Calculated properties

Task: estimate the TM result for PuIn (No. 123) (remark: doubtful: it includes the strain energy of another functional's geometry).
Answer: energy of formation -0.4 eV/atom